Computed values

Calculations on an R-type InSe bilayer shifted halfway from AbbA BccB to AbbA CaaC stacking (εxx = εyy = +1%, atomic planes listed from the bottom, A/B/C for anions and a/b/c for cations) with LDA (remark: not checked against measurements) yield an E − E(AbbA BccB) of 23.04 meV per unit cell and a vertical separation between the closest atomic planes of neighboring layers of 3.006 Å.